Pd$_2$In(110) surface in C2/m, No. 12, 3.7 Å thin film | BEEF-vdW | work function: 4.5 eV